Simulation summary

## La2RuTiO6 (space group Fm-3m, #225)
SevenNet-l3i5 (machine-learned potential) results
lowest optical phonon at the zone centre (negative if imaginary): -227.0 cm⁻¹

## ScRu3C (space group Pm-3m)
PET-OMat-S (machine-learned potential) results
lowest optical phonon at the zone centre (negative if imaginary): 126.2 cm⁻¹

## TaW (space group Cmmm), -1.5% uniaxial strain along [010]
DFT-PBEsol results
lowest optical phonon at the zone centre (negative if imaginary): 136.2 cm⁻¹

## WMoSe4 (space group Pmmn, #59), +1% uniaxial strain along [010]
PBE+D3(BJ) results
lowest optical phonon at the zone centre (negative if imaginary): 25.97 cm⁻¹

## SrHfSb2S2 (space group P4mm, #99)
PET-OMat-S (machine-learned potential) results
lowest optical phonon at the zone centre (negative if imaginary): -103.2 cm⁻¹

## wurtzite SiGe, -1.5% uniaxial strain along [1-100]
DFT-PBEsol results
lowest optical phonon at the zone centre (negative if imaginary): 67.30 cm⁻¹

## HfTiN2 (space group Pmmn), -3% biaxial strain in the (001) plane, other dimensions held
DFT-PBE results
lowest optical phonon at the zone centre (negative if imaginary): 133.2 cm⁻¹

## PtSe2, sheet, +1% uniaxial strain in its plane, at right angles to a shortest lattice vector
GFN1-xTB (tight binding) results
lowest optical phonon at the zone centre (negative if imaginary): 145.1 cm⁻¹

## L10 NiFe (space group P4/mmm), +3% uniaxial strain along [001], other dimensions held
DFT-PBEsol results
lowest optical phonon at the zone centre (negative if imaginary): 195.2 cm⁻¹

## CeTi2Si2Sb (space group P4mm, #99)
MACE-MPA-0 (machine-learned potential) results
lowest optical phonon at the zone centre (negative if imaginary): 66.66 cm⁻¹

## marcasite-type RuAs2 (space group Pnnm), +0.75% uniaxial strain along [010]
DFT-PBEsol results
lowest optical phonon at the zone centre (negative if imaginary): 128.8 cm⁻¹

## RuVO4 (space group Cmmm, #65)
BLYP results
lowest optical phonon at the zone centre (negative if imaginary): -302.3 cm⁻¹

## B6P (space group R-3m, #166), at 6 GPa
DFT-r2SCAN results
lowest optical phonon at the zone centre (negative if imaginary): 344.8 cm⁻¹

## Na2MgZnAs2 (space group P-4m2, #115), +1% biaxial strain in the (001) plane
DFT-PBEsol results
lowest optical phonon at the zone centre (negative if imaginary): 96.78 cm⁻¹

## LaBiGa2O6 (space group P-3m1, #164)
SevenNet-0 (machine-learned potential) results
lowest optical phonon at the zone centre (negative if imaginary): 61.58 cm⁻¹

## La3BiAl2O9 (space group P4/mmm, #123)
MACE-MPA-0 (machine-learned potential) results
lowest optical phonon at the zone centre (negative if imaginary): -295.4 cm⁻¹

## CdHgSeTe (space group P3m1, #156)
SevenNet-0 (machine-learned potential) results
lowest optical phonon at the zone centre (negative if imaginary): 23.96 cm⁻¹

## HfSiS (space group P4/nmm, #129), -1% biaxial strain in the (001) plane
MACE-MPA-0 (machine-learned potential) results
lowest optical phonon at the zone centre (negative if imaginary): 97.60 cm⁻¹

## famatinite Ga3AlAs4
PBEsol+D3 results
lowest optical phonon at the zone centre (negative if imaginary): 73.62 cm⁻¹

## BiTeI (space group P6_3mc, #186)
PET-MAD-S 1.6+D3(BJ) (machine-learned potential) results
lowest optical phonon at the zone centre (negative if imaginary): 18.25 cm⁻¹

## LaIrSi3 (space group I4mm, #107), -3% biaxial strain in the (001) plane
PET-OMat-S (machine-learned potential) results
lowest optical phonon at the zone centre (negative if imaginary): 119.3 cm⁻¹

## GaAl2BN4 (space group Amm2, #38)
MACE-MPA-0+D3(BJ) (machine-learned potential) results
lowest optical phonon at the zone centre (negative if imaginary): -172.1 cm⁻¹

## Zn3SeTe2 (space group P3m1, #156)
PET-OMAD-S+D3(BJ) (machine-learned potential) results
lowest optical phonon at the zone centre (negative if imaginary): 26.23 cm⁻¹

## calcite (CaCO3)
DFT-PBEsol results
lowest optical phonon at the zone centre (negative if imaginary): 99.55 cm⁻¹
mean electronic relative permittivity: 2.796
long-wavelength refractive index (mean over directions): 1.672
birefringence (extraordinary less ordinary index): -0.190
observed: electronic permittivity 2.683 (calcite, in the basal plane, extrapolated from visible refractive index, refractive index dispersion), refractive index 1.6 (powder, chalk), size of the birefringence 0.172 (calcite, optically negative)